Simulation summary

| compound | space group | functional | result |
|---|---|---|---|
| Cs1 Ge1 K1 S3 | C2/m | r²SCAN+rVV10 | ⟨V_Bader⟩(Cs) 38.1 Å^3; ⟨V_Bader⟩(K) 22.3 Å^3; ⟨V_Bader⟩(Ge) 13.3 Å^3; ⟨V_Bader⟩(S) 35.9 Å^3 |
| Cu4 Ir1 Zn5 | P4/mmm | r2SCAN | ⟨V_Bader⟩(Ir) 17.9 Å^3; ⟨V_Bader⟩(Cu) 12.6 Å^3; ⟨V_Bader⟩(Zn) 11.7 Å^3 |